Calculated properties

## a-In–Ga–Zn–O with cation ratio In:Ga:Zn = 1:2:1, Ga atom (neighbours O at 1.83, 1.84, 1.87 and 1.92 Å; nearest metal In at 3.09 Å; 3.19 Å from the defect) at an O vacancy (charge +2; the missing O was bonded to 1 In, 2 Ga and 1 Zn; nearest metals In at 2.2 Å, Ga at 2.3 Å, Ga at 2.3 Å, Zn at 2.4 Å and Ga at 3.2 Å)
r²SCAN results
remark: such values missed their lab check; a learned potential made the glass; includes a lasting rearrangement of the glass; the sign means little, as η is near 1
quadrupole coupling C_Q of ⁷¹Ga: 15.1 MHz
field-gradient asymmetry η: 1

## amorphous Ga2O3, Ga atom (bonded to 5 O; to 4 O without the defect; 3.24 Å from the defect) at an O vacancy (charge +2; the missing O was bonded to 3 Ga; nearest metals Ga at 1.9 Å, Ga at 2.2 Å, Ga at 2.9 Å, Ga at 3.0 Å and Ga at 3.2 Å)
LAK on r²SCAN geometries results
remark: such values missed their lab check; a learned potential made the glass; includes a lasting rearrangement of the glass
quadrupole coupling C_Q of ⁷¹Ga: -13.2 MHz

## amorphous Ga-Zn mixed oxide with a molar Ga-to-Zn ratio of 5:1, Ga atom (bonded to 5 O at 1.88 to 2.04 Å), defect-free, quenched sample 3
r²SCAN with semicore states results
remark: such values missed their lab check; a learned potential made the glass
quadrupole coupling C_Q of ⁷¹Ga: -13.9 MHz

## amorphous In-Ga mixed oxide with a molar In-to-Ga ratio of 1:5, Ga atom (bonded to 4 O; 3.32 Å from the defect) at an O vacancy holding one H (charge -1; as H on metal; the missing O was bonded to 1 In and 2 Ga; nearest metals Ga at 1.8 Å, In at 2.1 Å, Ga at 2.1 Å, Ga at 3.4 Å and Ga at 3.6 Å)
LAK on r²SCAN geometries results
remark: such values missed their lab check; a learned potential made the glass; metals trap two of the electrons, and in HSE06 such forms are almost never as stable as charge +1
quadrupole coupling C_Q of ⁷¹Ga: -17.1 MHz

## amorphous Ga-Zn mixed oxide with a molar Ga-to-Zn ratio of 1:1, Ga atom (neighbours O at 1.82, 1.87, 1.88, 2.08 and 2.28 Å; nearest metal Zn at 2.90 Å; 2.42 Å from the defect) at interstitial H (charge +1; as a hydroxyl; nearest metals Zn at 2.4 Å, Ga at 2.4 Å, Zn at 2.4 Å, Ga at 2.6 Å and Zn at 3.0 Å)
HSE06 on r²SCAN geometries results
remark: such values missed their lab check; a learned potential made the glass
quadrupole coupling C_Q of ⁷¹Ga: 26.6 MHz
field-gradient asymmetry η: 0.29

## a-In–Ga–Zn–O with cation ratio In:Ga:Zn = 2:1:3, Ga atom (bonded to 4 O; 3.18 Å from the defect) at an O vacancy (charge +2; the missing O was bonded to 1 Ga and 3 Zn; nearest metals Zn at 2.2 Å, Ga at 2.2 Å, Zn at 2.2 Å, Zn at 2.6 Å and Ga at 3.2 Å)
HSE06 on r²SCAN geometries results
remark: such values missed their lab check; a learned potential made the glass; includes a lasting rearrangement of the glass
quadrupole coupling C_Q of ⁷¹Ga: 22.0 MHz

## amorphous In-Ga-Zn oxide (In:Ga:Zn = 10:1:1), Ga atom (bonded to 5 O; 2.96 Å from the defect) at an O vacancy holding two H (charge 0; as two H on metals; the missing O was bonded to 2 Ga and 1 Zn; nearest metals Ga at 1.6 Å, Ga at 2.1 Å, Zn at 2.1 Å, Ga at 3.2 Å and In at 3.5 Å)
r²SCAN results
remark: such values missed their lab check; a learned potential made the glass; includes a lasting rearrangement of the glass
quadrupole coupling C_Q of ⁷¹Ga: 24.9 MHz
field-gradient asymmetry η: 0.24

## amorphous Ga-Zn mixed oxide with a molar Ga-to-Zn ratio of 2:1, Ga atom (bonded to 4 O; 3.78 Å from the defect) at an O vacancy (charge +2; the missing O was bonded to 2 Ga and 1 Zn; nearest metals Ga at 2.1 Å, Zn at 2.1 Å, Ga at 2.5 Å, Zn at 2.8 Å and Ga at 3.1 Å)
r²SCAN results
remark: such values missed their lab check; a learned potential made the glass; includes a lasting rearrangement of the glass
quadrupole coupling C_Q of ⁷¹Ga: 10.0 MHz
field-gradient asymmetry η: 0.51

## amorphous Ga-Zn mixed oxide with a molar Ga-to-Zn ratio of 1:2, Ga atom (bonded to 4 O at 1.81 to 1.87 Å), defect-free, quenched sample 7
r²SCAN with semicore states results
remark: such values missed their lab check; a learned potential made the glass
quadrupole coupling C_Q of ⁷¹Ga: 12.7 MHz

## amorphous In-Ga mixed oxide with a molar In-to-Ga ratio of 1:1, Ga atom (bonded to 5 O; to 4 O without the defect; 3.14 Å from the defect) at interstitial H (charge -1; as a hydroxyl; nearest metals In at 2.4 Å, Ga at 2.6 Å, In at 2.8 Å, Ga at 3.1 Å and Ga at 3.3 Å)
HSE06 on r²SCAN geometries results
remark: such values missed their lab check; a learned potential made the glass; metals trap two of the electrons, and in HSE06 such forms are almost never as stable as charge +1
quadrupole coupling C_Q of ⁷¹Ga: 21.1 MHz

## a-In–Ga–Zn–O with cation ratio In:Ga:Zn = 2:1:1, Ga atom (bonded to 5 O; 2.67 Å from the defect) at interstitial H (charge -1; as a hydroxyl; nearest metals Zn at 2.6 Å, Ga at 2.7 Å, In at 2.7 Å, In at 2.7 Å and Zn at 3.1 Å)
LAK on r²SCAN geometries results
remark: such values missed their lab check; a learned potential made the glass; it may ionize in a larger cell; metals trap two of the electrons, and in HSE06 such forms are almost never as stable as charge +1
quadrupole coupling C_Q of ⁷¹Ga: 14.7 MHz

## amorphous In-Ga-Zn oxide (In:Ga:Zn = 1:3:2), Ga atom (neighbours O at 1.83, 1.86 and 1.96 Å; H at 1.56 Å; nearest metal Ga at 2.90 Å; 1.56 Å from the defect) at an O vacancy holding two H (charge +2; as one H on metal and a hydroxyl; the missing O was bonded to 2 Ga and 2 Zn; nearest metals Zn at 1.5 Å, Ga at 1.9 Å, Zn at 2.2 Å, Ga at 2.3 Å and Ga at 3.3 Å)
HSE06 on r²SCAN geometries results
remark: such values missed their lab check; a learned potential made the glass
quadrupole coupling C_Q of ⁷¹Ga: 27.7 MHz
field-gradient asymmetry η: 0.40